Calculated properties

crystal; symmetry; method; r2SCAN E_ads(H2O, molecular) [eV]
Ta6Au5C4(0001) surface; R-3m; r2SCAN; -0.27